First-principles data

bare Rh(111), W atom (in Cl3W; bonded to 3 Cl, and to 4 Rh of the surface) of the adsorbed product of the step WCl4* → WCl3* + Cl* (earlier: WCl5 dissociates at its bond to Cl), coverage 1.01 per nm²; r²SCAN on r²SCAN+rVV10 geometries (remark: the product may have lower forms); initial-state Bader charge of W (no core hole): 1.56 e; Bader charge of W with the core hole (hole charge included): 1.11 e; gain in QTAIM electron population of the adsorbate due to the core hole (exaggerates the charge transfer): 1.30
RhAl [Pm-3m], W migration by the vacancy mechanism, on Rh's site, paired with a vacancy of Rh; DFT-r2SCAN; net atomic charge of W from Bader analysis, lowest-energy state: -2.57 e; magnetic moment of the tungsten atom in the minimum-energy configuration: 0 μ_B; relaxation volume Ω_rel of the lowest-energy state: -0.1 Å³; minimum W-Al distance in the ground state: 2.58 angstrom; minimum W-Rh distance in the ground state: 3.01 angstrom
clean Al(111) surface, W atom (bonded to 6 F, and to Al of the surface) of intact adsorbed WF6, at a coverage of 0.91/nm²; r²SCAN on r²SCAN+rVV10 geometries (remark: partly dissociated, with a bond stretched by over 18%; at best metastable, as a reacted form is lower); initial-state Bader charge of W (no core hole): 2.12 e; Bader charge of W with the core hole (hole charge included): 1.88 e; ground-state local spin moment of W: -0.70 μ_B; local spin moment ms(W) with the core hole present: -1.63 μ_B; gain in QTAIM electron population of the adsorbate due to the core hole (exaggerates the charge transfer): 1.14
tungsten interstitial in amorphous Si3N4, charge state +2, ground-state site in each structural model, averaged over models; DFT-r2SCAN (remark: a learned potential made the glass; the guest binds to a flaw of the glass in some cells); QB(W): 1.64 e; total magnetic moment: 0.5 μ_B